DFT results

According to r2SCAN+rVV10, polar orthorhombic (Pca21) ZrO2 with Ti on 25% of the cation sites (stress-free, one quasi-random Zr24Ti8O64 cell, single domain, axis 1 the long one and 3 along the polarization as counted from fluorite) (remark: not checked against measurements) has an elastic constant C$_{11}$ of 108 GPa, an elastic constant C$_{22}$ of 322 GPa, an elastic constant C$_{33}$ of 312 GPa, an elastic constant C$_{23}$ of 85 GPa, an elastic constant C$_{13}$ of -12 GPa and an elastic constant C$_{12}$ of 26 GPa.

At the RPBE//r2SCAN+rVV10 level, the reaction AlH2* + F* → Al vacancy + AlH2F(g) at a top Al atom (originally bonded to 3 O and 3 F) on fluorinated α-Al$_{2}$O$_{3}$ (0001) surface with an F coverage of 15.3 nm⁻² (cell area 1.37 nm²) (remark: not checked against measurements) shows a desorption energy (E$_{des}$) of the etch product of 2.15 eV.

At the r2SCAN ΔSCF on r2SCAN+rVV10 geometries level, a surface W atom (bonded to H and 10 W; level with the adsorbate-free surface's top heavy atom; one of 2 alike) beside the adsorbed product of the step EtSH → SEt* + H* (EtSH dissociates at a bond to H) on bare W(110) (coverage 0.88 per nm²) (remark: its lab check passed, but had no case like this; the product may have lower forms) shows a W 4f7/2 core-level binding energy relative to E$_{F}$ (calibrated against one experimental peak) of 31.18 eV, a W 4f7/2 binding energy shift relative to the substrate peak of -0.21 eV, an initial-state contribution to the substrate-referenced tungsten 4f7/2 binding-energy shift of -0.08 eV and a W 4f7/2 core-level shift from the substrate line (final-state part only) of -0.13 eV.

According to LAK on r2SCAN geometries, a Ga atom (bonded to 4 O; 3.83 Å from the defect) at interstitial H (charge -1; as a hydroxyl; nearest metals Zn at 2.4 Å, Zn at 2.4 Å, In at 2.6 Å, Zn at 2.7 Å and Zn at 2.7 Å) in amorphous In-Ga-Zn oxide (In:Ga:Zn = 1:3:6) (remark: such values missed their lab check; a learned potential made the glass; metals trap two of the electrons, and in HSE06 such forms are almost never as stable as charge +1) has a ⁷¹Ga QCC (C_Q) of 18.3 MHz.